DFT results

With LDA on r2SCAN+rVV10 geometries, we obtain for a freestanding (010)-oriented nonpolar Pbcn ZrO2 thin film with a thickness of 6 cation layers (Miller indices referred to a 5.0 × 5.6 × 5.2 Å cell, 1 H2O adsorbed per 26 Å² surface cell on each side) (remark: the same calculation in r2SCAN+rVV10 missed its lab check; the Pbcn crystal isn't quite a minimum; the bare film is only metastable; it may have no barrier to the lower form; only metastable) an integral adsorption energy per H2O, starting from the uncovered film (negative for exothermic uptake) of -3.371 eV.
Calculations on a free-standing (101) slab of tetragonal (P42/nmc) HfO2 with 5 cation layers (both surfaces with 1 × (2 F in place of one O) per 45 Å² cell each, indexed to a 3.6 Å × 3.6 Å × 5.2 Å cell) with r2SCAN on r2SCAN+rVV10 geometries (remark: not checked against measurements; the bare film is only metastable; it may have no barrier to the lower form; only metastable) yield a surface reaction energy for HF on the bare film, per O swapped for 2 F with H2O eliminated (negative if downhill) of -2.633 eV.